First-principles data

PbSc2Se4 [Cmcm] / r²SCAN+rVV10 / net spin moment: 0.00 μ_B/atom
Be2MgO3 [Cc] / HSE06 / theoretical minimum vertical gap between the valence and conduction bands: 7.17 eV
MoN3Tc4 [P-6m2] / r²SCAN / mean atomic volume: 10.9 Å3/atom
I2LuSnY [P2/m] / r²SCAN / net spin moment: 0.00 μ_B/atom
Cl2Li4Te [I41/a] / PBE / mass per unit volume: 2.58 g/cm³ / energy above the convex hull of competing phases: 65 meV per atom / cohesive energy: 3.13 eV per atom
FeGeTa [P4/nmm] / r²SCAN / modulus of rigidity: 71 GPa / Young's modulus: 191 GPa
Na3Fe2S4 [Cm] / r²SCAN / mass per unit volume: 2.56 g/cm³ / energy above the convex hull of competing phases: 49 meV per atom / cohesive energy: 3.70 eV per atom; vs experiment: Na3Fe2S4 (Pnma): density = 2.71 g/cm³ (X-ray density, X-ray diffraction)
BP2 [Cmc21] / r²SCAN+rVV10 / mass per unit volume: 2.79 g/cm³ / energy above the convex hull of competing phases: 40 meV per atom / cohesive energy: 4.75 eV per atom
B2N4Nd3 [Immm] / PBE / mean atomic volume: 13.6 Å3/atom
AgCaP [Pnma], gap: HSE06, wavelength: 589, thickness: 500 / r²SCAN with independent particles and HSE06's gap, at 589 nm / refractive index at a wavelength of 589 nm: 4.17 / birefringence Δn at 589 nm: 0.854
Be2EuGe2Li2 [P63/mmc] / r²SCAN+rVV10 / bulk modulus B: 56 GPa
Ag4CuMg4Na [P4/m] / r²SCAN / formation energy per atom: -0.11 eV per atom